HSE12 gives FeTa<sub>4</sub>Zn (1 0 1) (P4/mcc) (3.9 Å film) (remark: doubtful: it includes the strain energy of another functional's geometry) a surface energy of 2.7 J/m².

DFT-HSE06 gives Ca<sub>2</sub>PdPt (1 1 0) (Fm-3m) (4.9 Å film) (remark: doubtful: it includes the strain energy of another functional's geometry) a surface energy of 0.7 J/m².

PET-OMAD-S (machine-learned potential) gives Ta<sub>5</sub>W<sub>4</sub> (1 1 0) (I4/mmm) (20.5 Å film) a surface energy of 2.9 J/m².

DFT-PBEsol gives the (11-20) surface of LaIrAs2 (R-3m) (6.1 Å film) a surface energy of 1.3 J/m².

DFT-PBEsol predicts that the (0001) surface of Co (P6/mmm) (8.8 Å film) has a surface energy of 3.1 J/m². In the lab, Co (Fm-3m) shows a mean surface energy of 1.95 J/m² (solid-vapour, near melting point).

DFT-HSE06 predicts that a (1 1 0) slab of nickel monoboride (NiB) (I4<sub>1</sub>/amd) (6.2 Å film) (remark: doubtful: it includes the strain energy of another functional's geometry) has a surface energy of 1.7 J/m².

DFT-r2SCAN gives the (110) surface of Pd5Zn4Al (P4/mmm) (8.8 Å film) a surface energy of 1.3 J/m².

DFT-r2SCAN gives Al<sub>3</sub>Sc<sub>5</sub> (1 0 0) (I4/mmm) (4.3 Å film) a surface energy of 1.2 J/m².

HISS gives the (010) surface of Ga3Al2N2P3 (Cm) (5.3 Å film) (remark: doubtful: it includes the strain energy of another functional's geometry) a surface energy of 1.1 J/m².

DFT (LDA) gives GeO<sub>6</sub>PbTe (11-20) (P312) (10.2 Å film) (remark: doubtful: it includes the strain energy of another functional's geometry) a surface energy of 1.2 J/m².

DFT-HSE06 gives the (101) surface of V5Cr4Ni (P4/mmm) (11.3 Å film) (remark: doubtful: it includes the strain energy of another functional's geometry) a surface energy of 3.2 J/m².

SevenNet-0 (machine-learned potential) gives Al<sub>3</sub>RhSn<sub>2</sub>Y<sub>3</sub> (10-10) (P-62m) (12.4 Å film) a surface energy of 0.9 J/m².

r2SCAN+rVV10 gives CuPd<sub>2</sub>Zr (1 0 0) (I4/mmm) (3.9 Å film) a surface energy of 2.3 J/m².

DFT-PBEsol gives CoFe<sub>6</sub> (1 1 0) (I4/mmm) (4.0 Å film) a surface energy of 2.8 J/m².

PET-MAD-S 1.6 (machine-learned potential) predicts that Ag<sub>2</sub>RhZn<sub>5</sub> (1 0 0) (I4/mmm) (7.8 Å film) has a surface energy of 1.2 J/m².

r2SCAN-L predicts that GaNiSc<sub>2</sub> (1 1 0) (P4/mmm) (6.8 Å film) (remark: doubtful: it includes the strain energy of another functional's geometry) has a surface energy of 1.3 J/m².